DFT results

crystal & symmetry & case & method & remark & calculated energy gap [eV] \\
\hline
MgCd$_{2}$STe$_{2}$ & P3m1, No. 156 & (11-20)-oriented surface, 6.6 Å film & r²SCAN+D4 & - & 2.24 \\
ScNiGa$_{2}$ & Cmcm, No. 63 & (010)-oriented surface, 9.5 Å film & HSE06 hybrid DFT & - & 0.00 \\
CoSi & Pnma, No. 62 & - & HSE06 hybrid DFT & - & 0.00 \\
Rb2N3I & P4/mbm & (100) surface, 9.3 Å film & HISS & - & 5.22 \\
Ti$_{2}$ZnGa$_{3}$ & P2/m, No. 10 & - & HSE12s & - & 0.00 \\
CoAlGe & P4/nmm, No. 129 & - & HSE06 hybrid DFT & - & 0.00 \\
BaZn$_{2}$AlGe & I4mm, No. 107 & (100)-oriented surface, 13.3 Å film & HISS+SOC & - & 0.00 \\
MgYAl$_{4}$ & P-3m1, No. 164 & (10-10)-oriented surface, 14.3 Å film & HSE06 hybrid DFT & - & 0.00 \\
SnSi$_{3}$C & Imm2, No. 44 & (010)-oriented surface, 5.6 Å film & HSE06 hybrid DFT & - & 0.00 \\
Ba9Ga4 & I4/m & (001) surface, 8.4 Å film & optB88-vdW & - & 0.00 \\
YAuSi & P-6m2, No. 187 & - & HSE06 hybrid DFT & - & 0.00 \\
CaFeO$_{2}$Cl & C2/m, No. 12 & (100)-oriented surface, 9.4 Å film & DFT (PBEsol) & not the ground state & 0.00 \\